Calculated properties

* Zr2AsPo2 (R-3m): r2SCAN+rVV10 formation energy from the elements -1.02 eV per atom
* cubic SnNiCe (#216): DFT (r2SCAN) formation energy from the elements -0.65 eV per atom
* Sn3SeS2 (P3): DFT (r2SCAN) formation energy from the elements -0.43 eV per atom
* rhombohedral hexaiododisilane (#148): r2SCAN+D4 formation energy from the elements -0.41 eV per atom
* tetragonal Y<sub>2</sub>RbH<sub>6</sub> (#139): DFT (r2SCAN) formation energy from the elements -0.54 eV per atom
* monoclinic PdSeS (#4): r2SCAN+rVV10 formation energy from the elements -0.32 eV per atom
* cubic BeNiCoSi (#216): DFT (r2SCAN) formation energy from the elements -0.50 eV per atom
* hexagonal CuCaAs (#194): r2SCAN+rVV10 formation energy from the elements -0.95 eV per atom
* rhombohedral CdK<sub>2</sub>Cs<sub>2</sub>P<sub>2</sub> (#166): r2SCAN+rVV10 formation energy from the elements -0.46 eV per atom
* hexagonal Cd<sub>2</sub>CaSb<sub>2</sub> (#194): r2SCAN+rVV10 formation energy from the elements -0.52 eV per atom
* tetragonal TbLa<sub>2</sub>S<sub>4</sub> (#122): DFT (r2SCAN) formation energy from the elements -2.40 eV per atom
* CsTlF3 (C2/m): r2SCAN+rVV10 formation energy from the elements -2.48 eV per atom
* rhombohedral Bi<sub>2</sub>Tl<sub>2</sub>BaS<sub>2</sub> (#166): r2SCAN+rVV10 formation energy from the elements -0.86 eV per atom
* CaAlAcO4 (I4mm): DFT (r2SCAN) formation energy from the elements -3.44 eV per atom
* tetragonal PbCaS<sub>2</sub> (#141): vdW-DF-cx formation energy from the elements -1.42 eV per atom
* HP-rubidium triborate: DFT (r2SCAN) formation energy from the elements -2.57 eV per atom